Simulation summary

* TaCl4(OSiH3)⁻(g) → TaCl4⁻(g) + SiH3O(g): ωB97M-V//ωB97X-D3(BJ) (remark: not checked against measurements; a ground state's spin is unsure) energy of dissociation at 0 K 5.14 eV
* gas-phase dissociation Ge(OH)(Me-amd)⁻ (rearranged) → Ge(Me-amd)⁻ (rearranged) + OH, Me-amd: N,N'-dimethylacetamidinato: ωB97M-V//ωB97X-D3(BJ) (remark: not checked against measurements) energy of dissociation at 0 K 4.20 eV
* reaction TiCl4(AsH3)⁺(g) → TiCl4⁺(g) + AsH3(g): ωB97M-V//ωB97X-D3(BJ) (remark: not checked against measurements) energy of dissociation at 0 K 2.05 eV
* gas-phase dissociation Co(SiH3)(CO)2⁺ (rearranged) → Co(CO)2 + SiH3⁺: ωB97M-V//ωB97X-D3(BJ) (remark: not checked against measurements; the double hybrid and the other functionals disagree) energy of dissociation at 0 K 2.94 eV